Relaxed structures from a DFT study of B on Se's site in MgZnSe2 (P-4m2)

They can include metastable forms and reference structures, such as a clean host or a free molecule. Learned potentials proposed many of the starting structures, and made any amorphous part.

A periodic cell (BMg12Se23Zn12, charge +2, atomic moments summing to 0.6 μB), relaxed in r2SCAN+rVV10 with forces of up to 0.10 eV/Å left:
48
Lattice="-4.0806 -8.1612 -5.8158 4.0806 -8.1612 5.8158 -8.1612 4.0806 5.8158" pbc="T T T"
Zn -1.987 -10.287 -2.785
Zn -2.363 -6.201 -2.488
Zn -6.712 -6.137 -2.548
Se -6.166 -8.188 -1.487
Se -6.148 -4.067 -1.504
Se -1.886 -12.324 -1.385
Se -2.085 -8.27 -1.352
Se -2.087 -4.055 -1.396
Mg -4.047 -12.229 -0.058
Mg -8.263 -4.087 -0.09
Mg -4.16 -8.174 0.109
Mg -0.001 -8.229 0.131
Mg -4.144 -4.096 0.082
Mg -0.035 -4.099 0.13
Se -8.466 -1.923 1.353
Se 0.001 -10.371 1.542
Se -4.116 -10.258 1.517
Se -8.231 -6.041 1.51
Se 0.029 -6.156 1.593
Se -4.077 -6.114 1.559
Se -4.14 -2.031 1.559
Se 0.021 -2.018 1.655
Zn -6.175 -10.164 2.825
Zn -2.077 -10.217 2.843
Zn -6.164 -6.045 2.818
Zn 1.994 -10.225 2.941
Zn -2.025 -6.12 2.924
Zn -2.09 -2.078 2.924
Zn 2.065 -6.12 2.964
Zn -5.869 -1.997 3.233
Se -6.144 -8.099 4.125
Se -6.17 -12.223 4.195
Se -1.994 -8.201 4.238
Se 2.05 -8.181 4.341
Se -6.2 -4.091 4.314
Se -2.057 -4.093 4.31
Se -6.209 0.089 4.336
Mg -4.108 -8.033 5.579
Mg -8.114 3.866 5.727
Mg -0.016 -8.195 5.814
Mg -4.113 -4.096 5.814
Mg -7.902 -8.391 5.902
Mg -4.147 0.028 5.872
B -6.338 -9.959 7.075
Se -4.183 -6.162 7.301
Se -0.105 -6.12 7.285
Se -4.137 -2.048 7.309
Zn -2.16 -6.119 8.637

A periodic cell (BMg12Se23Zn12, charge +2, atomic moments summing to 0.6 μB), relaxed in r2SCAN+rVV10 with forces of up to 0.11 eV/Å left:
48
Lattice="-4.0806 -8.1612 -5.8158 4.0806 -8.1612 5.8158 -8.1612 4.0806 5.8158" pbc="T T T"
Zn -1.981 -10.316 -2.805
Zn -6.708 -6.09 -2.584
Zn -2.323 -6.223 -2.472
Se -6.161 -8.141 -1.538
Se -6.142 -4.039 -1.535
Se -1.853 -12.334 -1.38
Se -2.076 -8.288 -1.37
Se -2.062 -4.056 -1.421
Mg -4.037 -12.205 -0.085
Mg -8.236 -4.047 -0.084
Mg -4.133 -4.045 0.049
Mg 0.017 -8.226 0.109
Mg -4.165 -8.147 0.077
Mg -0.008 -4.096 0.107
Se -8.283 -1.845 1.318
Se 0.01 -10.356 1.533
Se -4.11 -10.228 1.489
Se -4.079 -6.078 1.514
Se -8.234 -6.028 1.486
Se -4.172 -1.993 1.546
Se 0.046 -6.146 1.571
Se 0.014 -2.036 1.656
Zn -2.078 -10.188 2.816
Zn -6.165 -10.133 2.792
Zn -6.162 -5.992 2.791
Zn 2.003 -10.223 2.918
Zn -2.026 -6.083 2.874
Zn -2.122 -2.047 2.901
Zn -6.042 -1.95 3.096
Se -6.103 -8.061 4.083
Se -6.156 -12.169 4.202
Se -1.972 -8.159 4.185
Se 2.049 -8.175 4.313
Se -2.047 -4.064 4.272
Se -6.205 -4.033 4.269
Se -6.208 0.126 4.284
Mg -4.063 -7.948 5.539
Mg -8.127 3.753 5.658
Mg -0.016 -8.166 5.794
Mg -4.115 -4.032 5.763
Mg -4.146 0.053 5.819
Mg -7.823 -8.353 5.897
B -6.157 -9.862 7.15
Se -4.178 -6.087 7.275
Se -0.1 -6.09 7.269
Se -4.125 -2.005 7.283
Zn -2.158 -6.062 8.618
Zn -6.077 -2.026 8.76

A periodic cell (BMg12Se23Zn12, charge +3), relaxed in HSE06 with forces of up to 0.12 eV/Å left:
48
Lattice="-4.0806 -8.1612 -5.8158 4.0806 -8.1612 5.8158 -8.1612 4.0806 5.8158" pbc="T T T"
Zn -2.088 -10.185 -2.848
Zn -6.66 -6.103 -2.504
Zn -1.761 -6.117 -2.399
Se -2.063 -12.27 -1.541
Se -6.146 -8.177 -1.479
Se -2.054 -8.214 -1.371
Se -6.099 -4.06 -1.422
Se -2.038 -4.02 -1.361
Mg -0.015 -16.002 0.003
Mg -0.105 -12.493 0.003
Mg -8.186 -4.153 0.008
Mg -8.171 -8.177 0.076
Mg -4.137 -8.139 0.073
Mg -4.081 -4.167 0.138
Mg -0.05 -8.281 0.204
Mg -0.008 -3.957 0.191
Se -9.035 -2.025 1.165
Se -4.024 -10.22 1.486
Se -0.028 -6.122 1.532
Se -4.082 -2.046 1.546
Se 0.024 -1.777 1.53
Se 0.008 -10.447 1.558
Se -8.212 -6.13 1.576
Se -4.082 -6.181 1.666
Zn -6.122 -10.306 2.642
Zn -6.162 -5.812 2.755
Zn -2.032 -10.222 2.915
Zn 1.982 -6.158 2.925
Zn -1.999 -2.031 2.882
Zn 2.008 -10.205 2.97
Zn -1.981 -6.12 3.001
Zn -5.647 -1.991 3.333
Se -6.122 -12.143 4.297
Se -2.002 -8.202 4.312
Se 2.036 -8.155 4.341
Se -2.062 -4.044 4.292
Se -6.149 -8.487 4.366
Se -6.218 -4.061 4.397
Se -6.175 0.083 4.389
B -6.552 -10.131 5.653
Mg 0.008 -8.163 5.847
Mg -4.042 -8.089 5.763
Mg -4.076 -4.115 5.819
Mg -0.014 -4.054 5.768
Se -0.065 -6.081 7.339
Se -4.158 -2.083 7.314
Se -4.153 -6.137 7.352
Zn -2.131 -6.179 8.658

A periodic cell (BMg12Se23Zn12, charge +2, net moment 1 μB), relaxed in HSE06:
48
Lattice="-4.0806 -8.1612 -5.8158 4.0806 -8.1612 5.8158 -8.1612 4.0806 5.8158" pbc="T T T"
Zn -2.089 -10.159 -2.878
Zn -6.662 -6.105 -2.546
Zn -1.743 -6.06 -2.419
Se -2.054 -12.216 -1.521
Se -6.161 -8.171 -1.473
Se -2.07 -8.165 -1.387
Se -6.123 -4.056 -1.448
Se -2.063 -3.979 -1.362
Mg -8.263 -4.19 -0.049
Mg -4.145 -8.162 0.089
Mg -4.12 -4.212 0.129
Mg 0.006 -3.885 0.146
Mg -0.181 -12.279 0.168
Mg -0.054 -8.133 0.174
Se -9.035 -2.038 1.163
Se -4.069 -10.244 1.509
Se -4.062 -2.089 1.525
Se 0.038 -1.703 1.488
Se -0.002 -10.217 1.616
Se -8.201 -6.145 1.572
Se -0.019 -6.015 1.555
Se -4.128 -6.206 1.685
Zn -6.122 -10.434 2.817
Zn -2.075 -10.178 2.918
Zn -6.206 -6.122 2.938
Zn 2.017 -6.123 2.94
Zn -1.966 -2.007 2.861
Zn 2.064 -10.155 2.954
Zn -2.011 -6.098 2.982
Zn -5.652 -2.124 3.294
Se -6.082 -12.483 4.135
Se -6.205 -8.465 4.344
Se -2.001 -8.174 4.323
Se 2.139 -8.126 4.343
Se -2.076 -4.022 4.289
Se -6.176 -0.045 4.325
Se -6.21 -4.166 4.396
Mg -7.961 -11.793 5.715
Mg -4.09 -8.128 5.708
Mg 0.075 -8.238 5.779
Mg -4.083 -4.135 5.849
Mg -0.026 -4.071 5.77
Mg -4.123 -0.045 5.89
B -6.724 -9.765 6.023
Se 0.01 -6.169 7.237
Se -4.137 -6.21 7.303
Se -4.121 -2.099 7.343
Zn -2.062 -6.298 8.576

A periodic cell (BMg12Se23Zn12, charge +1), relaxed in HSE06:
48
Lattice="-4.0806 -8.1612 -5.8158 4.0806 -8.1612 5.8158 -8.1612 4.0806 5.8158" pbc="T T T"
Se -4.122 -9.243 -3.88
B -4.088 -7.217 -3.671
Zn -5.921 -6.36 -3.123
Zn -1.945 -9.986 -2.752
Se -2.178 -4.209 -1.768
Se -2.108 -12.179 -1.57
Se -6.074 -4.214 -1.647
Se -6.26 -8.116 -1.309
Se -1.96 -8.034 -1.307
Mg -8.032 -4.094 -0.05
Mg -4.088 -4.098 -0.081
Mg -4.102 -12.23 0.029
Mg -4.113 -8.134 0.046
Mg -8.294 -8.118 0.138
Mg 0.082 -8.133 0.158
Se -4.06 -10.189 1.52
Se -4.112 -6.073 1.535
Se -8.138 -2.069 1.488
Se -4.074 -2.058 1.473
Se 0.003 -10.219 1.585
Se -8.191 -6.049 1.585
Se -0.014 -6.011 1.559
Zn -10.361 -2.322 2.538
Zn -6.092 -10.175 2.854
Zn -6.118 -6.075 2.933
Zn -2.101 -6.092 2.916
Zn -6.095 -2.052 2.868
Zn -2.074 -10.259 2.967
Zn -2.216 -1.894 3.051
Se -5.991 -12.233 4.216
Se 1.984 -8.151 4.227
Se -6.092 -8.168 4.301
Se -2.046 -8.159 4.263
Se -6.129 -4.043 4.334
Se -2.007 -4.026 4.259
Se -6.116 0.026 4.257
Mg -8.281 -0.519 5.325
Mg -8.185 -7.808 5.578
Mg -4.047 -8.173 5.831
Mg -0.032 -8.158 5.806
Mg -4.044 -4.049 5.778
Se -4.038 -6.096 7.296
Se 0.069 -6.133 7.306
Se -4.082 -2.051 7.359
Zn -1.982 -6.119 8.639
Zn -6.056 -6.163 8.683
Zn -6.106 -1.996 8.696
Mg -4.028 -4.132 11.262

A periodic cell (BMg12Se23Zn12, net moment 1 μB), relaxed in HSE06 with forces of up to 0.12 eV/Å left:
48
Lattice="-4.0806 -8.1612 -5.8158 4.0806 -8.1612 5.8158 -8.1612 4.0806 5.8158" pbc="T T T"
B -4.082 -6.122 -3.901
Zn -6.03 -6.098 -3.151
Zn -2.028 -10.186 -2.881
Se -6.13 -8.112 -1.596
Se -6.146 -4.117 -1.576
Se -2.052 -12.271 -1.516
Se -2.026 -8.142 -1.534
Se -2.041 -4.111 -1.535
Mg -4.099 -8.149 -0.06
Mg -0.02 -16.124 0.028
Mg -0.031 -12.432 0.024
Mg -0.007 -8.231 0.008
Mg -8.145 -8.145 -0.035
Mg -8.152 -4.084 -0.009
Mg -4.108 -4.092 -0.045
Mg -0.018 -4.018 0.005
Se 0.001 -10.345 1.528
Se -4.093 -10.187 1.481
Se -8.171 -6.129 1.519
Se -4.119 -6.13 1.505
Se -0.015 -6.124 1.482
Se -8.152 -2.048 1.516
Se -4.106 -2.05 1.494
Se 0.005 -1.899 1.519
Zn -10.325 -2.053 2.721
Zn -6.115 -10.193 2.881
Zn -2.067 -10.224 2.901
Zn 2.049 -10.22 2.945
Zn -6.143 -6.136 2.921
Zn -2.063 -6.12 2.866
Zn -6.133 -2.044 2.915
Zn -2.066 -2.009 2.886
Se -2.053 -4.069 4.246
Se -6.151 -12.197 4.321
Se -6.149 -8.195 4.329
Se -2.058 -8.162 4.255
Se 2.029 -8.132 4.309
Se -6.127 -4.094 4.303
Se -6.136 0.008 4.304
Mg -4.074 -8.171 5.82
Mg -0.042 -8.15 5.812
Mg -4.073 -4.075 5.802
Mg -0.039 -4.083 5.797
Se -4.096 -6.111 7.334
Se -0.061 -6.106 7.327
Se -4.083 -2.027 7.315
Zn -6.143 -2.042 8.685
Zn -2.078 -6.105 8.751

A periodic cell (BMg12Se23Zn12, charge -1, net moment 2 μB), relaxed in HSE06 with forces of up to 0.13 eV/Å left:
48
Lattice="-4.0806 -8.1612 -5.8158 4.0806 -8.1612 5.8158 -8.1612 4.0806 5.8158" pbc="T T T"
Mg -4.094 -7.951 -5.598
Zn -5.969 -6.109 -3.289
Zn -2.039 -10.203 -2.862
Se -6.14 -8.103 -1.602
Se -2.039 -8.112 -1.577
Se -6.147 -4.136 -1.607
Se -2.05 -4.14 -1.576
Se -2.001 -12.25 -1.459
Mg -4.098 -8.16 -0.083
Mg -4.109 -4.092 -0.081
Mg -8.135 -8.153 -0.031
Mg -0.035 -8.179 -0.023
Mg -8.146 -4.085 -0.042
Mg -0.044 -4.064 -0.022
Mg -0.013 -12.447 0.213
Se -4.108 -10.178 1.502
Se -0.004 -10.222 1.523
Se -8.171 -6.124 1.514
Se -4.11 -6.13 1.487
Se 0.007 -6.12 1.51
Se -8.129 -2.053 1.491
Se -4.076 -2.061 1.484
Se 0.012 -2.02 1.52
B -0.011 -14.279 1.674
Zn -10.391 -2.048 2.546
Zn -6.13 -10.201 2.935
Zn -2.055 -10.22 2.908
Zn -6.139 -6.145 2.919
Zn -2.06 -6.119 2.87
Zn 2.037 -6.119 2.944
Zn -6.111 -2.041 2.89
Zn -2.039 -2.012 2.906
Zn 2.015 -10.201 2.971
Se -2.062 -8.152 4.276
Se -6.124 -4.084 4.299
Se -2.057 -4.078 4.276
Se -6.133 -0.006 4.303
Se -6.191 -12.221 4.358
Se -6.185 -8.17 4.351
Se 2.077 -8.145 4.361
Mg -4.097 -8.164 5.813
Mg -0.022 -8.146 5.809
Mg -4.083 -4.078 5.825
Mg -0.017 -4.077 5.807
Se -4.119 -6.115 7.347
Se -0.084 -6.108 7.327
Se -4.09 -2.028 7.338
Zn -2.091 -6.095 8.761

A periodic cell (BMg12Se23Zn12, charge -2, net moment 1 μB), relaxed in HSE06:
48
Lattice="-4.0806 -8.1612 -5.8158 4.0806 -8.1612 5.8158 -8.1612 4.0806 5.8158" pbc="T T T"
Zn -5.771 -6.102 -3.121
Zn -2.396 -6.122 -3.12
Zn -2.066 -10.167 -2.886
Se -2.028 -12.238 -1.535
Se -6.134 -8.151 -1.512
Se -2.004 -8.148 -1.508
Se -6.157 -4.085 -1.504
Se -2.02 -4.091 -1.508
Mg -8.144 -8.158 0.002
Mg -4.069 -8.176 -0.047
Mg 0.004 -8.234 0.011
Mg -4.086 -4.061 -0.048
Mg -8.179 -4.032 0.013
Mg -0.014 -4.011 0.015
Mg -0.012 -15.943 0.094
Mg -0.007 -12.62 0.09
Se 0.006 -10.323 1.473
Se -4.067 -10.205 1.512
Se -8.167 -6.11 1.521
Se -4.08 -6.119 1.499
Se 0.004 -6.125 1.488
Se -4.061 -2.041 1.526
Se 0.014 -1.919 1.476
B -0.003 -14.279 1.584
Se -8.171 -2.033 1.571
Zn -6.094 -10.212 2.927
Zn -2.003 -10.247 2.911
Zn 2.002 -10.233 2.93
Zn -6.119 -6.135 2.904
Zn -2.035 -6.127 2.889
Zn 2.019 -6.128 2.929
Zn -6.125 -2.033 2.889
Zn -1.992 -1.995 2.91
Se -6.152 -12.246 4.305
Se -6.13 -8.163 4.297
Se -2.033 -8.167 4.285
Se 2.039 -8.171 4.291
Se -6.098 -4.087 4.3
Se -2.014 -4.079 4.281
Se -6.121 0.002 4.314
Mg -4.087 -8.203 5.826
Mg 0.012 -8.129 5.836
Mg -4.054 -4.087 5.818
Mg 0.031 -4.123 5.834
Se -4.097 -6.131 7.33
Se -4.079 -2.046 7.345
Se 0.001 -6.123 7.38
Zn -2.039 -6.112 8.717

A periodic cell (BMg12Se23Zn12, charge -3), relaxed in HSE06:
48
Lattice="-4.0806 -8.1612 -5.8158 4.0806 -8.1612 5.8158 -8.1612 4.0806 5.8158" pbc="T T T"
Zn -5.694 -6.103 -3.292
Zn -2.478 -6.118 -3.262
Zn -2.068 -10.167 -2.864
Se -2.005 -12.217 -1.515
Se -6.128 -8.161 -1.506
Se -2.009 -8.133 -1.515
Se -6.16 -4.084 -1.507
Se -2.019 -4.099 -1.523
Mg -4.064 -8.184 -0.054
Mg -4.081 -4.056 -0.079
Mg -4.023 -12.281 0.029
Mg -8.132 -8.166 0.006
Mg -0.007 -8.181 -0.008
Mg -0.027 -4.061 -0.004
Mg -8.186 -4.02 -0.002
Mg -0.012 -16.064 0.21
Mg -0.004 -12.492 0.208
B 0.005 -14.278 1.397
Se -4.084 -10.204 1.53
Se -0.01 -10.191 1.507
Se -8.17 -6.103 1.512
Se -4.06 -6.109 1.482
Se 0.021 -6.123 1.516
Se -4.038 -2.05 1.521
Se 0.019 -2.045 1.506
Se -8.156 -2.035 1.571
Zn -2.016 -10.237 2.937
Zn -6.107 -6.139 2.884
Zn -2.029 -6.127 2.901
Zn -6.106 -2.029 2.867
Zn -1.982 -2.007 2.936
Zn -6.115 -10.219 2.968
Zn 1.981 -10.226 2.954
Zn 2.036 -6.126 2.992
Se -6.17 -12.279 4.307
Se -2.046 -8.152 4.313
Se 2.058 -8.188 4.312
Se -6.151 -8.136 4.292
Se -6.092 -4.082 4.29
Se -2.019 -4.092 4.316
Se -6.117 -0.006 4.313
Mg -4.12 -8.21 5.83
Mg 0.029 -8.132 5.833
Mg -4.065 -4.092 5.838
Se -4.119 -6.142 7.336
Se -0.01 -6.13 7.367
Se -4.09 -2.045 7.364
Zn -2.041 -6.113 8.705

A periodic cell (BMg12Se23Zn12, charge +1, net moment 2 μB), relaxed in HSE06 with forces of up to 0.13 eV/Å left:
48
Lattice="-4.0806 -8.1612 -5.8158 4.0806 -8.1612 5.8158 -8.1612 4.0806 5.8158" pbc="T T T"
Se -4.122 -9.296 -4
B -4.1 -7.237 -3.879
Zn -2.324 -6.3 -3.026
Zn -5.847 -6.272 -2.943
Zn -1.995 -10.01 -2.766
Se -2.181 -4.148 -1.695
Se -2.095 -12.204 -1.586
Se -6.064 -4.17 -1.588
Se -6.226 -8.114 -1.32
Se -1.978 -8.079 -1.308
Mg -4.073 -12.259 0.022
Mg -8.097 -4.082 -0.031
Mg -4.092 -4.079 0.002
Mg -4.103 -8.147 0.068
Se 0.016 -10.27 1.532
Se -4.031 -10.214 1.513
Se -0.028 -6.025 1.529
Se -8.276 -2.072 1.529
Se -4.101 -2.031 1.512
Se -8.215 -6.058 1.577
Se -4.12 -6.09 1.557
Zn -6.073 -10.199 2.839
Zn -2.031 -10.242 2.941
Zn -6.153 -6.098 2.936
Zn -2.092 -6.101 2.923
Zn -6.178 -2.058 2.856
Zn -2.181 -1.893 3.037
Se -6.007 -12.253 4.189
Se 1.976 -8.168 4.166
Se -6.113 0.024 4.236
Se -6.101 -8.195 4.287
Se -2.027 -8.168 4.276
Se -6.123 -4.053 4.314
Se -1.984 -4.025 4.254
Mg -8.255 -0.366 5.413
Mg -8.188 -7.989 5.624
Mg -4.056 -8.211 5.819
Mg 0.012 -8.158 5.8
Mg -4.037 -4.059 5.759
Mg -8.073 -4.073 5.938
Mg -4.208 0.046 5.931
Se -4 -6.12 7.266
Se 0.175 -6.146 7.323
Se -4.07 -2.053 7.332
Zn -6.035 -6.152 8.629
Zn -1.931 -6.124 8.611
Zn -6.115 -2.009 8.659
Mg -4.057 -3.889 11.255

A periodic cell (BMg12Se23Zn12, charge +3), relaxed in DD-RSH-CAM with forces of up to 0.14 eV/Å left:
48
Lattice="-4.0806 -8.1612 -5.8158 4.0806 -8.1612 5.8158 -8.1612 4.0806 5.8158" pbc="T T T"
Zn -2.087 -10.186 -2.848
Zn -6.651 -6.103 -2.509
Zn -1.757 -6.117 -2.397
Se -2.066 -12.272 -1.526
Se -6.147 -8.181 -1.462
Se -2.055 -8.218 -1.355
Se -6.098 -4.057 -1.403
Se -2.038 -4.015 -1.344
Mg -0.014 -16.004 0.001
Mg -0.106 -12.487 -0.002
Mg -8.184 -4.149 0.011
Mg -8.173 -8.176 0.077
Mg -4.135 -8.14 0.073
Mg -4.079 -4.163 0.138
Mg -0.05 -8.284 0.202
Mg -0.006 -3.953 0.189
Se -9.026 -2.026 1.157
Se 0.01 -10.45 1.541
Se -4.019 -10.22 1.471
Se -0.03 -6.121 1.513
Se -4.09 -2.046 1.534
Se 0.026 -1.774 1.513
Se -4.083 -6.18 1.649
Se -8.213 -6.129 1.559
Zn -6.122 -10.303 2.636
Zn -6.165 -5.833 2.767
Zn -2.029 -10.222 2.917
Zn 1.98 -6.159 2.922
Zn -1.999 -2.03 2.88
Zn 2.008 -10.204 2.971
Zn -1.983 -6.12 2.999
Zn -5.662 -1.992 3.329
Se -6.12 -12.134 4.311
Se -2.003 -8.202 4.33
Se -2.063 -4.044 4.306
Se -6.15 -8.489 4.377
Se 2.036 -8.152 4.358
Se -6.219 -4.071 4.411
Se -6.173 0.093 4.401
B -6.552 -10.129 5.653
Mg 0.008 -8.165 5.848
Mg -4.042 -8.091 5.764
Mg -4.078 -4.119 5.818
Mg -0.015 -4.056 5.769
Se -4.155 -6.139 7.334
Se -0.059 -6.084 7.323
Se -4.161 -2.085 7.295
Zn -2.131 -6.167 8.657

A periodic cell (BMg12Se23Zn12, charge +2, net moment 1 μB), relaxed in DD-RSH-CAM with forces of up to 0.17 eV/Å left:
48
Lattice="-4.0806 -8.1612 -5.8158 4.0806 -8.1612 5.8158 -8.1612 4.0806 5.8158" pbc="T T T"
Zn -2.088 -10.158 -2.877
Zn -6.653 -6.104 -2.549
Zn -1.743 -6.059 -2.42
Se -2.055 -12.217 -1.505
Se -6.162 -8.175 -1.457
Se -2.071 -8.167 -1.371
Se -6.122 -4.053 -1.429
Se -2.064 -3.975 -1.344
Mg -8.261 -4.186 -0.048
Mg -4.145 -8.163 0.089
Mg -4.119 -4.208 0.13
Mg 0.007 -3.88 0.146
Mg -0.18 -12.274 0.168
Mg -0.053 -8.135 0.173
Se -9.031 -2.039 1.152
Se -4.067 -10.244 1.494
Se -0.021 -6.013 1.537
Se -4.067 -2.087 1.511
Se 0.041 -1.7 1.472
Se -0.001 -10.216 1.602
Se -8.2 -6.143 1.555
Se -4.13 -6.205 1.67
Zn -6.122 -10.434 2.815
Zn -2.075 -10.179 2.921
Zn -6.209 -6.13 2.944
Zn 2.015 -6.122 2.938
Zn -1.966 -2.006 2.858
Zn 2.064 -10.154 2.958
Zn -2.012 -6.099 2.981
Zn -5.668 -2.124 3.285
Se -6.075 -12.487 4.143
Se -2 -8.175 4.34
Se -2.078 -4.021 4.301
Se -6.176 -0.042 4.342
Se -6.206 -8.465 4.359
Se 2.141 -8.123 4.36
Se -6.211 -4.171 4.41
Mg -7.956 -11.8 5.71
Mg -4.088 -8.132 5.71
Mg 0.076 -8.238 5.78
Mg -4.085 -4.138 5.848
Mg -0.028 -4.072 5.771
Mg -4.123 -0.044 5.893
B -6.726 -9.767 6.018
Se 0.018 -6.168 7.221
Se -4.14 -6.211 7.287
Se -4.123 -2.101 7.326
Zn -2.061 -6.302 8.569

A periodic cell (BMg12Se23Zn12, charge +1), relaxed in DD-RSH-CAM:
48
Lattice="-4.0806 -8.1612 -5.8158 4.0806 -8.1612 5.8158 -8.1612 4.0806 5.8158" pbc="T T T"
Se -4.134 -9.243 -3.907
B -4.089 -7.224 -3.684
Zn -5.946 -6.349 -3.089
Zn -1.967 -9.985 -2.761
Se -2.172 -4.202 -1.748
Se -2.11 -12.175 -1.551
Se -6.081 -4.213 -1.631
Se -6.269 -8.119 -1.287
Se -1.961 -8.035 -1.301
Mg -4.093 -4.101 -0.08
Mg -4.107 -12.227 0.028
Mg -4.114 -8.132 0.042
Mg -8.032 -4.098 -0.044
Mg -8.298 -8.117 0.144
Mg 0.074 -8.122 0.154
Se -4.056 -10.188 1.504
Se -4.113 -6.074 1.52
Se -8.122 -2.063 1.465
Se -4.063 -2.061 1.461
Se -0.003 -10.213 1.562
Se -8.199 -6.048 1.579
Se -0.013 -6.01 1.56
Zn -10.334 -2.304 2.544
Zn -6.092 -10.171 2.849
Zn -6.12 -6.076 2.932
Zn -2.103 -6.094 2.919
Zn -6.089 -2.055 2.866
Zn -2.073 -10.259 2.963
Zn -2.21 -1.895 3.054
Se -5.977 -12.233 4.222
Se 1.986 -8.152 4.237
Se -6.092 -8.171 4.316
Se -2.039 -8.16 4.276
Se -6.13 -4.044 4.349
Se -2.013 -4.028 4.273
Se -6.118 0.029 4.271
Mg -8.278 -0.506 5.345
Mg -8.187 -7.806 5.573
Mg -4.04 -8.165 5.826
Mg -0.027 -8.162 5.807
Mg -4.046 -4.054 5.783
Se -4.038 -6.097 7.288
Se 0.069 -6.133 7.285
Se -4.084 -2.054 7.345
Zn -1.972 -6.119 8.634
Zn -6.063 -6.16 8.675
Zn -6.102 -1.992 8.701
Mg -4.018 -4.188 11.231

A periodic cell (BMg12Se23Zn12, net moment 1 μB), relaxed in DD-RSH-CAM:
48
Lattice="-4.0806 -8.1612 -5.8158 4.0806 -8.1612 5.8158 -8.1612 4.0806 5.8158" pbc="T T T"
B -4.074 -6.122 -3.928
Zn -6.062 -6.101 -3.125
Zn -2.032 -10.18 -2.887
Se -6.138 -8.113 -1.571
Se -6.152 -4.116 -1.554
Se -2.058 -12.265 -1.511
Se -2.019 -8.148 -1.512
Se -2.034 -4.108 -1.509
Mg -4.098 -8.148 -0.061
Mg -0.021 -16.155 0
Mg -0.031 -12.401 -0.006
Mg -0.007 -8.229 0.015
Mg -8.15 -8.147 -0.032
Mg -8.151 -4.082 -0.003
Mg -4.108 -4.091 -0.043
Mg -0.014 -4.02 0.01
Se -0.002 -10.342 1.508
Se -4.094 -10.189 1.466
Se -8.17 -6.129 1.506
Se -4.117 -6.13 1.488
Se -0.014 -6.123 1.471
Se -8.138 -2.046 1.505
Se -4.1 -2.048 1.48
Se 0.001 -1.903 1.499
Zn -10.285 -2.053 2.753
Zn -6.116 -10.195 2.879
Zn -2.069 -10.228 2.902
Zn 2.044 -10.227 2.943
Zn -6.141 -6.132 2.919
Zn -2.064 -6.119 2.868
Zn -6.125 -2.043 2.918
Zn -2.066 -2.003 2.889
Se -6.142 -12.204 4.33
Se -6.142 -8.19 4.336
Se -2.059 -8.163 4.269
Se 2.022 -8.137 4.316
Se -6.132 -4.093 4.32
Se -2.054 -4.067 4.259
Se -6.136 0.008 4.318
Mg -4.073 -8.169 5.824
Mg -0.044 -8.15 5.813
Mg -4.076 -4.077 5.8
Mg -0.04 -4.084 5.796
Se -4.103 -6.11 7.321
Se -0.072 -6.107 7.312
Se -4.083 -2.031 7.3
Zn -2.083 -6.108 8.748
Zn -6.141 -2.043 8.683

A periodic cell (BMg12Se23Zn12, charge -1, net moment 2 μB), relaxed in DD-RSH-CAM with forces of up to 0.19 eV/Å left:
48
Lattice="-4.0806 -8.1612 -5.8158 4.0806 -8.1612 5.8158 -8.1612 4.0806 5.8158" pbc="T T T"
Mg -4.092 -7.962 -5.608
Zn -5.977 -6.11 -3.281
Zn -2.036 -10.203 -2.862
Se -6.143 -8.107 -1.584
Se -2.038 -8.117 -1.558
Se -6.148 -4.135 -1.588
Se -2.045 -4.136 -1.558
Se -2.01 -12.254 -1.446
Mg -4.099 -8.153 -0.082
Mg -4.106 -4.099 -0.082
Mg -8.138 -8.152 -0.031
Mg -0.031 -8.18 -0.022
Mg -8.144 -4.089 -0.041
Mg -0.038 -4.065 -0.02
Mg -0.013 -12.436 0.205
Se -4.111 -10.176 1.486
Se -0.003 -10.22 1.513
Se -8.17 -6.126 1.501
Se -4.113 -6.128 1.482
Se 0.003 -6.122 1.501
Se -8.113 -2.052 1.47
Se -4.08 -2.063 1.468
Se 0.012 -2.02 1.51
B -0.008 -14.28 1.647
Zn -10.375 -2.05 2.556
Zn -6.13 -10.197 2.933
Zn -2.058 -10.224 2.906
Zn -6.142 -6.147 2.921
Zn -2.062 -6.117 2.872
Zn 2.035 -6.117 2.94
Zn -6.108 -2.043 2.894
Zn -2.042 -2.011 2.902
Zn 2.018 -10.2 2.972
Se -2.062 -8.154 4.283
Se -6.122 -4.087 4.31
Se -2.06 -4.075 4.286
Se -6.131 -0.005 4.314
Se -6.185 -12.215 4.369
Se -6.179 -8.172 4.366
Se 2.068 -8.139 4.373
Mg -4.092 -8.162 5.814
Mg -0.029 -8.147 5.811
Mg -4.085 -4.078 5.823
Mg -0.023 -4.078 5.809
Se -4.116 -6.114 7.333
Se -0.097 -6.109 7.312
Se -4.089 -2.027 7.321
Zn -2.093 -6.093 8.766

A periodic cell (BMg12Se23Zn12, charge -2, net moment 1 μB), relaxed in DD-RSH-CAM with forces of up to 0.14 eV/Å left:
48
Lattice="-4.0806 -8.1612 -5.8158 4.0806 -8.1612 5.8158 -8.1612 4.0806 5.8158" pbc="T T T"
Zn -5.779 -6.102 -3.114
Zn -2.388 -6.122 -3.114
Zn -2.068 -10.165 -2.889
Se -2.031 -12.234 -1.523
Se -6.135 -8.15 -1.495
Se -2.003 -8.148 -1.492
Se -6.159 -4.085 -1.487
Se -2.019 -4.092 -1.491
Mg -4.049 -12.283 0.018
Mg -8.146 -8.157 0.004
Mg -4.069 -8.175 -0.047
Mg 0.005 -8.233 0.012
Mg -4.086 -4.062 -0.048
Mg -8.182 -4.035 0.014
Mg -0.012 -4.011 0.016
Mg -0.013 -15.94 0.09
Mg -0.007 -12.623 0.085
Se 0.006 -10.326 1.454
Se -4.067 -10.204 1.498
Se -8.168 -6.11 1.509
Se -4.08 -6.12 1.485
Se 0.005 -6.125 1.476
Se -4.061 -2.042 1.512
Se 0.012 -1.916 1.457
B -0.003 -14.279 1.573
Se -8.167 -2.033 1.555
Zn -6.095 -10.212 2.927
Zn -2.001 -10.248 2.909
Zn 2.002 -10.237 2.927
Zn -6.119 -6.134 2.904
Zn -2.036 -6.128 2.889
Zn 2.02 -6.127 2.929
Zn -6.124 -2.034 2.892
Zn -1.991 -1.994 2.908
Se -6.151 -12.245 4.318
Se -6.129 -8.161 4.308
Se -2.033 -8.168 4.3
Se 2.038 -8.174 4.301
Se -6.098 -4.087 4.316
Se -2.013 -4.079 4.295
Se -6.121 0 4.328
Mg -4.088 -8.202 5.826
Mg 0.014 -8.131 5.836
Mg -4.053 -4.087 5.817
Se -4.095 -6.13 7.315
Se -4.079 -2.046 7.329
Se -0.004 -6.124 7.364
Zn -2.041 -6.113 8.721
